Calculated properties

Task: estimate the DFT-PBEsol result for anatase-type TiO2 doped with 2 Ti-site Sb and 2 O-site N per 8 formula units (minimum-energy configuration among those sampled, fully optimized, Pm symmetry, axes as in undistorted anatase, ordered a ≤ b) (remark: the same calculation in r2SCAN+rVV10 missed its lab check; functionals disagree on whether it's polar; the cell is polar, so this may be a frozen ferroelectric's response).
Answer: soft-mode frequency along the a axis 128 1/cm, soft-mode wavenumber along b 23 1/cm, c-axis soft-mode frequency 339 1/cm, soft-mode fraction of the ionic dielectric constant along a 0.23, soft-mode share of the b-axis lattice permittivity 0.88 and soft-mode fraction of the ionic dielectric tensor component ε_ion,cc 0.29

Q: What does ωB97M-V//ωB97X-D3(BJ) give for the gas-phase dissociative electron attachment e⁻ + AlOCl → AlCl + O⁻ (remark: not checked against measurements)?
A: The 0 K thermochemical limit for the reaction is 2.70 eV.

Task: estimate the HSE06-D3(BJ)//r²SCAN+rVV10 with a ωB97M-V cluster correction result for the etch step (*O)3Zr(OH) + HF(g) → (*O)3ZrF + H2O(g) (HF replacing OH; Zr in place of the reacting Si atom) on (101) surface of α-cristobalite SiO2 with a single-silanol density of 4.9 nm⁻² (computational cell spanning 1.63 nm² in the surface plane) (remark: r2SCAN+rVV10 missed its lab check on barriers; a barrierless path may exist; a higher saddle may lie on the way; the saddle covers only a later part of the step; the saddle covers only part of the step).
Answer: backward barrier from the surface-bound products 0.03 eV

Task: estimate the r²SCAN-D4//ωB97X-D3(BJ) result for the gas-phase dissociation GaMe2Ph → GaMe2 + Ph (remark: not checked against measurements).
Answer: bond dissociation energy at 0 K 3.46 eV

Q: What does rev-vdW-DF2 give for CNC(CH3)(O)NC(ads) → CNC(CH3)NC(ads) + O(ads) on the Rh(111) surface (remark: this method missed its lab check)?
A: The activation energy (E_a) relative to the adsorbed reactant state is 0.17 eV.

Task: estimate the B3LYP-D4/C-PCM with no outer waters result for aqueous [Fe(C2H4NO2)(OH)(H2O)3]⁺ (octahedral, sextet, ligand bound by 1 amine N and 1 carboxyl O; ligand, in any protonation state: glycinate).
Answer: bond length r(O-H) at the H bearing the most positive charge 0.972 Å, vibrational ZPE 409.6 kJ/mol and ligancy of Fe 6

Task: estimate the binary-encounter-Bethe (BEB) theory on Hartree-Fock orbitals with an ωB97M-V threshold result for gaseous ZnMe2(NH3) (name: amminedimethylzinc) (remark: not checked against measurements).
Answer: total EI cross section (70 eV) 12.4 Å², total EI cross section (100 eV) 12.1 Å², total EI cross section (200 eV) 9.92 Å², total EI cross section (500 eV) 6.11 Å² and total EI cross section (1000 eV) 3.83 Å²

Q: What does r²SCAN+rVV10 give for the reaction MoOF4 → MoOF3* + F* at a full inhibitor layer of (dimethylamino)trimethylsilane (bound by SiMe3(NMe2) + H* → SiC3H9* + C2H7N; 2.7 per nm²) on amorphous Al2O3 with 7.2 OH per nm² (1.11 nm² cell) (remark: not checked against measurements; one patch of a glass that a learned potential made; the slab has a lower form)?
A: The adsorbed-product state energy with respect to the isolated reactants is -0.30 eV.

Q: What does DFT-PBEsol give for IrGa2 in Cmcm (r2SCAN structure, axes a < c < b)?
A: The average carrier speed at the Fermi level is 8.22 ×10⁵ m/s.

Task: estimate the CCSD(T)//ωB97X-D3(BJ) result for gaseous ReO2(OMe) (name: methoxodioxorhenium) (remark: not checked against measurements).
Answer: ionization energy without geometry relaxation 9.18 eV, IE_ad 9.03 eV, vertical EA 0.89 eV, electron affinity E(optimized neutral) − E(optimized anion) 1.61 eV and VDE (anion) 2.20 eV

Q: What does rev-vdW-DF2//r²SCAN+rVV10 give for the reaction GeH4(g) → GeH3* + H* (dissociative adsorption) at the two atoms of one dimer (bare Ge and bare Ge) on otherwise Cl-covered Ge(001)-2×1 (2.56 nm² cell) (remark: not checked against measurements; other bonds change too; the product isn't quite the equation's)?
A: The energy change on going from the separated reactants to the product is 0.06 eV.

Task: estimate the G₀W₀@r²SCAN + r²SCAN relaxation energies result for a W substitutional in diamond (C) (remark: spin-orbit coupling matters here, and is left out; less sure for a partly filled d or f shell; an unsure finite-size correction; the host's gap may be too narrow; not converged with the cell's size; not checked against measurements).
Answer: E(+2/+1) - E_VBM 0.59 eV

Q: What does RPBE on rescaled rev-vdW-DF2 geometries give for Cl in place of one Ti atom 2.2 Å below the Ti(0001) surface (Cl relaxes off the site) (remark: the same calculation in rev-vdW-DF2 missed its lab check on pure metals; magnetic, but relaxed without spin; a whole plane shifted sideways, so it may depend on the slab's size; metastable, as a structure with a displaced host atom lies lower)?
A: The ΔE for host + HCl(g) → host with Cl replacing one Ti + ½ H2(g) + Ti(s) is 1.61 eV.

Q: What does LAK on r²SCAN geometries give for an O atom (bonded to 1 In and 2 Zn; to 1 In, 1 Ga and 1 Zn without the defect; 2.51 Å from the defect) at an O vacancy (charge +2; the missing O was bonded to 1 In and 3 Zn; nearest metals In at 2.2 Å, Zn at 2.3 Å, Zn at 2.4 Å, Zn at 2.5 Å and Ga at 3.6 Å) in a-InGaZnO4 at a low density of 5.24 g/cm³ (remark: such values missed their lab check; a learned potential made the glass; includes a lasting rearrangement of the glass)?
A: The ¹⁷O quadrupole coupling constant (C_Q) is 6.05 MHz.

Q: What does transition-state theory with Eckart tunneling on ωB97M-V//ωB97X-D3(BJ) give for the gas-phase silylation Pt(MeCp)(CH3)3 + SiH4 → Pt(SiH3)(CH3)3 + MeCpH (MeCpH: 1-methylcyclopentadiene) (remark: not checked against measurements)?
A: The log10 of the reaction efficiency k/k_coll at 100 °C in the high-pressure limit is -25.5, the log10 of the reaction efficiency k/k_coll at 200 °C in the high-pressure limit is -21.1, the log10 of the reaction efficiency k/k_coll at 300 °C in the high-pressure limit is -18.3 and the log10 of the reaction efficiency k/k_coll at 400 °C in the high-pressure limit is -16.2.

Task: estimate the LAK on r²SCAN geometries result for an O atom (bonded to 2 In and 1 Ga at 1.87 to 2.53 Å) in amorphous mixed oxide of indium, gallium and zinc in the atomic proportions 2:2:1 (non-defective cell, melt-quench realization 5) (remark: such values missed their lab check; a learned potential made the glass).
Answer: ¹⁷O quadrupole coupling constant (C_Q) 3.11 MHz